First-principles data

PBEsol run on W5V4 in C2/m finished: density of states within about 0.2 eV of the Fermi level = 0.666 states/eV per atom